compound  system  functional  remark  lattice thermal conductivity at room temperature with defect scattering from force-constant changes only [W/mK]
4H-SiC  aluminum at the carbon position (Al_C), 4H, hexagonal C site, q=+4, 1 unpaired e⁻, Al in a vacancy–interstitial-like position, 1·10²⁰ defects per cm³, free-carrier scattering neglected, orientation average  PBEsol (partly with r2SCAN force constants) + T-matrix and Boltzmann transport  the same calculation in r2SCAN missed its lab check on dopants that give free carriers; the defect's scattering is probably a little low; leaves out scattering by the defect's spin or reorientation; rough, as its electronic state depends on the k-points; sensitive to a small gap between the defect's levels  120